Computed values

AlN(0001) with θ(NH2) = 0.75 and θ(NH3) = 0.25 per top-layer Al atom, acetic acid adsorbed, 1.00 nm² cell / r2SCAN+rVV10 (remark: the polar slab has an unscreened field) / μ_cell(after adsorption) − μ_cell(before adsorption), positive for the positive end outward -0.17 e Å / ZPE correction to the adsorption energy 0.01 eV / harmonic-limit adsorption entropy at 250 °C, 1 bar -160 J/(mol K)